Q: What does HSE give for monoclinic InGa2Al3P6 [C2, monoclinic]?
A: The volume per atom is 21.2 Å³ per atom.

Task: estimate the r²SCAN result for a neutral Zr-on-Pd antisite in ZrPdSb [Pnma] (24-atom cell, from the pure elements).
Answer: formation energy E_f 1.22 eV

Task: estimate the HSE result for substitutional tungsten on the bismuth site (WBi) in hexagonal Sc5Bi3S [P63/mcm, hexagonal] (doped with 5.56% tungsten).
Answer: DOS within ~0.4 eV of EF 0.548 states/eV per atom

Q: What does r²SCAN+rVV10 give for monoclinic OsTlOCl4 [C2/m, monoclinic]?
A: The DOS within ~0.2 eV of EF is 0.407 states/eV per atom.

Task: estimate the GGA-PBEsol result for a (11-20)-oriented surface of hexagonal YbHgSn [P63mc, hexagonal] (4.8 Å slab).
Answer: mean nearest-neighbour (NN) spacing 3.036 angstrom, z_max − z_min of the slab's atomic positions 2.859 angstrom and shortest interatomic distance 3.001 angstrom

Task: estimate the OFR2 result for orthorhombic TaVMo [Imma, orthorhombic] (remark: doubtful: it includes the strain energy of another functional's geometry).
Answer: excess enthalpy over a mechanical mixture of Fd-3m TaV2 and Fd-3m TaMo2 -104.7 meV atom⁻¹

Task: estimate the r²SCAN+rVV10 result for substitutional chromium on the copper site (CrCu) in monoclinic H2CuSe2O6 [P21/c, monoclinic] (1/4 substitution) (remark: not the ground state).
Answer: net spin magnetisation per cell 5 Bohr magnetons and maximum spin magnetic moment on a single atom 2.538 Bohr magnetons

Q: What does PET-OMat-S (machine-learned potential) give for a (11-20)-oriented surface of hexagonal KZnP [P-6m2, hexagonal] (8.1 Å slab)?
A: The surface formation energy is 0.46 J m-2.

Q: What does HSE12s give for SrMgAgAl2 [Imm2]?
A: The calculated band gap Eg is 0.00 eV.

Task: estimate the r²SCAN result for the (100) surface of PdAuAg4 [C2/m] (12.8 Å film).
Answer: mean nearest-neighbour (NN) spacing 2.816 angstrom, z_max − z_min of the slab's atomic positions 11.34 angstrom and shortest interatomic distance 2.795 angstrom

Task: estimate the r²SCAN result for orthorhombic ordered VZn1.5Hg0.5Ga [Fmmm, orthorhombic].
Answer: mean separation ⟨d⟩ between mercury and its 12 closest neighbors 2.753 angstrom

Task: estimate the r²SCAN+rVV10 result for a neutral Mg vacancy in Mg4AlNbO8 [F-43m] (56-atom cell, from the pure elements).
Answer: formation energy E_f 8.84 eV

Task: estimate the MS-PBEl result for substitutional tellurium on the zinc site (TeZn) (site 2 of 3) in 6H-ZnS [P63mc, hexagonal] (1/24 substitution) (remark: doubtful: it includes the strain energy of another functional's geometry).
Answer: ΔE_sub 3.88 eV

Task: estimate the LDA result for a (100)-oriented surface of tetragonal LaZnPO [P4/nmm, tetragonal] (12.0 Å slab).
Answer: CBM depth below vacuum 3.01 eV

Task: estimate the LDA result for substitutional phosphorus on the selenium site (PSe) (site 4 of 4) in trigonal SnSb4Se7 [P-3m1, trigonal] (1/28 substitution).
Answer: calculated electronic gap between occupied and empty levels 0.000 eV

Q: What does HSE give for Cs3CdH5 [I4/mcm]?
A: The calculated width of the largest electronic gap close to EF is 3.646 eV and the calculated electronic gap between occupied and empty levels is 3.646 eV.